Computed values

* rhombohedral Li2 Nb1 O6 Ta1 (No. 148), (0001) in-plane biaxial strain of +1.5%: PBEsol hole mass (harmonic mean over directions) 1.775 m_e, energy relative to the unstrained cell 3.209 meV/atom, mean in-plane stress, positive in tension 3.544 GPa
* rhombohedral In1 N7 Sc3 Y3 (No. 160): PBEsol (remark: doubtful: it includes the strain energy of another functional's geometry) formation energy -1.64 eV/atom